Computed values

HSE06, on the structure from r²SCANh gives calcite-type GaBO3 an optical dielectric constant ε∞ calculated with HSE06 of 3.35.
r2SCAN meta-GGA predicts that Sm2Pt3Ga5 (Ibam) has a spread of SC gap Δ(k) over the FS, r2SCAN of 77 %, a ξ0 (clean limit, r2SCAN) of 177 nm, a clean-limit London penetration depth (r2SCAN) of 96 nm, an electron–phonon coupling constant times mean square phonon energy of 95.3 meV² and a r2SCAN logarithmically averaged phonon energy ħω_log of 9.3 meV.
r²SCAN+U predicts that Ca3Mn2WO9 (P2_1/c) has a shear elastic modulus of 70 GPa and a tensile modulus of 183 GPa.
r2SCAN meta-GGA gives a (1 0 3)-oriented SrNi2Ge2 surface (I4/mmm) (NM calculation) a γ_surf of 0.90 J/m^2.
r²SCAN+rVV10 predicts that the (110) surface of CaGa2SnAs4 (I-42m) has a γ_surf of 0.62 J/m^2.
r2SCAN meta-GGA predicts that SrInBi (P4/nmm) has a formation energy of -0.54 eV per atom.
Boltzmann equation in r²SCAN, with W's mass set to 297 predicts that Sn5W8O22 (P63/m) (temperature: 300, mass of: W, mass: 297.0) has an average lattice thermal conductivity at room temperature (BTE, r2SCAN) with the atomic mass of one element changed of 3.16 W/(m K), a lattice thermal conductivity along the most conductive direction at room temperature (BTE, r2SCAN, atomic mass of one element changed) of 3.66 W/(m K), a r2SCAN BTE phonon thermal conductivity κph in the direction of poorest heat conduction at room temperature, with one element assigned a different mass of 2.14 W/(m K), a r2SCAN-BTE phonon thermal conductivity anisotropy factor (highest/lowest direction) at room temperature after changing the atomic mass of one element of 1.71, a κ_lat (avg., isotopically pure, 300 K, r2SCAN-BTE, mass of one element modified) of 3.24 W/(m K) and a mean relative phonon linewidth at room temperature (BTE, r2SCAN, one element's mass changed) of 1.62 %.
r2SCAN meta-GGA gives the (001) surface of LaCoGe (P4/nmm) a γ_surf of 0.43 J/m^2.
r2SCAN meta-GGA gives Cd2Ga2O5 (R3m) a bulk modulus of 152 GPa.
r²SCAN+rVV10, harmonic predicts that CdIn3Sb3Te (R3m) (element: Te) has a r2SCAN wavenumber of the lowest Γ-point optical phonon (negative when imaginary) of 34 1/cm, a r2SCAN wavenumber of the highest optical mode at Γ excluding the non-analytical term of 183 1/cm, a lowest cell-doubling phonon frequency (r2SCAN, negative if imaginary) of 26 1/cm, a phonon ω_min (r2SCAN, negative if imaginary, else 0) of 0 1/cm, a maximum phonon wavenumber at the r2SCAN level of 189 1/cm and a phonon DOS centroid (r2SCAN) of 112 1/cm.
r2SCAN meta-GGA predicts that Th2Zn17-type Sm2Fe15Al2 (R-3m) has a shear elastic modulus of 63 GPa and a tensile modulus of 162 GPa.
r²SCAN+D4 predicts that MoSeS (P-3m1) has a shear elastic modulus of 28 GPa and a tensile modulus of 70 GPa.
Meep, on r²SCAN+rVV10 predicts that Ba3IrN3 (P6_3/m) has a wire-grid polarizer extinction ratio at 365 nm of 11.4 dB and a transmission of the wire grid at 365 nm of 77 %.
HSE06 hybrid DFT gives Al6C3N2 (R-3m) a formation energy of -0.61 eV per atom.
Boltzmann equation in r²SCAN predicts that SiPN3 (Cc) (temperature: 300) has an average lattice thermal conductivity at room temperature (r2SCAN) of 109.6 W/(m K), a lattice thermal conductivity along the least conductive direction at room temperature (BTE, r2SCAN) of 101.72 W/(m K), a κL anisotropy (max/min) at room temperature from the r²SCAN phonon BTE of 1.18, a r2SCAN BTE mode-averaged phonon linewidth normalized by frequency at room temperature of 0.33 % and a relative coherence contribution to the lattice thermal conductivity at room temperature (BTE, r2SCAN) of 0.13 %.
r2SCAN meta-GGA gives BiMn2O6 (P-31m) a density of 6.89 g cm⁻³, a decomposition energy (negative if stable) of -7 meV per atom, a cohesive energy per atom of 4.60 eV per atom and an electronic density of states at the Fermi level N(EF) of 0.10 per eV per atom.
r2SCAN meta-GGA predicts that Cu2ZnSnTe2Se2 (C2) has a formation energy of -0.36 eV per atom.
r2SCAN meta-GGA gives the (10-10) surface of BaTiSi3O9 (P-6c2) (remark: may be polar) a γ_surf of 1.45 J/m^2.
r2SCAN meta-GGA predicts that Cu2SiSe2S (Cmc2_1) has a mean atomic volume of 19.5 Å3/atom.
r2SCAN meta-GGA predicts that Ce2Pt8B (Amm2) (remark: the magnetic order is undecided) has a maximum on-site magnetic moment of 0.80 μ_B, a net magnetization of 0.10 T, an absolute value of the spin polarization at EF of 47 % and an energy of the lowest non-ferromagnetic order relative to the ferromagnetic state of 1 meV per magnetic atom.
r2SCAN meta-GGA gives a (2 0 -1)-oriented Cu2HgO4 surface (C2/m) a γ_surf of 0.25 J/m^2.
r2SCAN meta-GGA predicts that the (112) surface of Zr2Ir (I4/mcm) has an E_vac − EF of 3.80 eV.
Meep, on r²SCAN gives Sc2SbS (R-3m) a wire-grid polarizer extinction ratio at 365 nm of 20.5 dB and a transmission of the wire grid at 365 nm of 65 %.
r2SCAN meta-GGA gives a (1 0 0)-oriented Li4BaPd2 surface (P4_2/mnm) an E_vac − EF of 2.15 eV.